DFT results

Task: estimate the r2SCAN+D3(BJ) result for SbGaF6 (R-3, #148) (remark: doubtful).
Answer: hole effective mass (harmonic mean over directions) 2.659 m_0

Task: estimate the GGA-PBEsol result for Nb2Ir2GaBi (I-42d, #122).
Answer: hole effective mass (harmonic mean over directions) 0.464 m_0, Voigt–Reuss–Hill shear modulus 65.47 GPa, E_Hill 175.0 GPa, elastic stiffness constant C11 255.3 GPa and elastic stiffness constant C12 141.8 GPa

Q: What does r2SCAN+D3(BJ) give for C10H12Sb2O4 (P-1, #2) (remark: doubtful)?
A: The hole effective mass (harmonic mean over directions) is 4.659 m_0.

Q: What does SCAN give for chalcopyrite MgGeP2 (+1% biaxial strain parallel to (001))?
A: The hole effective mass (harmonic mean over directions) is 0.296 m_0, the strain energy E_s is 1.113 meV/atom and the average in-plane stress (tensile positive) is 0.826 GPa.

Task: estimate the r²SCAN result for Mg2GeS4 (Fd-3m, #227) (remark: doubtful).
Answer: hole effective mass (harmonic mean over directions) 0.410 m_0

Q: What does GGA-PBEsol give for BaTa2O6 (C2/m, #12)?
A: The hole effective mass (harmonic mean over directions) is 1.249 m_0.

Q: What does DFT-LDA give for SiHBr3 (P63)?
A: The hole effective mass (harmonic mean over directions) is 2.339 m_0.

Q: What does GGA-PBEsol give for AgIn4AlSe8 (P-42m, #111) (remark: doubtful)?
A: The hole effective mass (harmonic mean over directions) is 0.941 m_0.

Task: estimate the DFT-LDA result for C18H12N4 (P-1, #2) (pressure: 1 GPa) (remark: doubtful).
Answer: hole effective mass (harmonic mean over directions) 0.689 m_0

Task: estimate the GGA-PBEsol result for ScB6As7 (R3, #146).
Answer: hole effective mass (harmonic mean over directions) 0.371 m_0, Voigt–Reuss–Hill shear modulus 47.05 GPa, E_Hill 123.7 GPa, elastic stiffness constant C11 163.7 GPa and elastic stiffness constant C12 75.51 GPa

Task: estimate the GGA-PBEsol result for K2Au2ZrTe4 (C2) (remark: doubtful: the gap is so narrow that the bands may be inverted).
Answer: hole effective mass (harmonic mean over directions) 0.459 m_0

Task: estimate the r²SCAN result for Zn2SnSe4 (I-4, #82).
Answer: hole effective mass (harmonic mean over directions) 0.314 m_0

Q: What does HISS give for K2Li2HfTe4 (C2/m) (remark: doubtful)?
A: The hole effective mass (harmonic mean over directions) is 0.431 m_0.

Task: estimate the GGA-PBEsol result for K3AuSn4 (Pmmn).
Answer: hole effective mass (harmonic mean over directions) 0.453 m_0

Q: What does r²SCAN give for Ca2SiO4 (P21/m) (remark: doubtful)?
A: The hole effective mass (harmonic mean over directions) is 2.792 m_0.

Q: What does WC give for CsCl-type BaO?
A: The hole effective mass (harmonic mean over directions) is 0.859 m_0.

Q: What does WC give for cubic BaZrO3 (Pm-3m) (remark: doubtful)?
A: The hole effective mass (harmonic mean over directions) is 1.166 m_0.

Q: What does DFT-LDA give for RbScTe2 (P63/mmc, #194)?
A: The hole effective mass (harmonic mean over directions) is 0.291 m_0.

Q: What does r²SCAN give for B3NP2 (P3m1, #156)?
A: The hole effective mass (harmonic mean over directions) is 0.301 m_0, the Voigt–Reuss–Hill shear modulus is 154.0 GPa, the E_Hill is 367.5 GPa, the elastic stiffness constant C11 is 374.3 GPa and the elastic stiffness constant C12 is 136.2 GPa.

Q: What does MVS give for HfMo2Se8 (P-3m1, #164)?
A: The hole effective mass (harmonic mean over directions) is 0.578 m_0.

Q: What does GGA-PBEsol give for Ca2SiSe4 (P21/m, #11)?
A: The hole effective mass (harmonic mean over directions) is 0.463 m_0.

Q: What does GGA-PBEsol give for Sc3Al2N5 (I-4m2, #119)?
A: The hole effective mass (harmonic mean over directions) is 1.775 m_0.

Task: estimate the rev-vdW-DF2 result for Ge4SSe3 (Pm, #6) (uniaxial [010] strain of +2%, laterally clamped).
Answer: hole effective mass (harmonic mean over directions) 0.532 m_0, strain energy E_s 2.254 meV/atom and uniaxial stress σ (positive in tension) 1.657 GPa

Task: estimate the r²SCAN result for CaMgPH (R-3m, #166) (+1% biaxial strain parallel to (0001)).
Answer: hole effective mass (harmonic mean over directions) 0.437 m_0, strain energy E_s 1.429 meV/atom and average in-plane stress (tensile positive) 1.310 GPa